Hg4Se3Te [R3m, No. 160], ε_biax = +2.4% in the (11-20) plane / SG4 / lowest optical-branch frequency at the BZ center (negative for an imaginary mode): 18.56 1/cm